crystal; space group; functional; lattice constant a [Å]; lattice constant b [Å]; lattice constant c [Å]; density [g/cm³]; mean distance to the nearest neighbour [Å]; β of the conventional cell [°]
Ni-Cu compound Ni₃Cu₅; P2/m, No. 10; DFT (PBE); 4.385; 2.524; 8.393; 8.961; 2.514; 100.0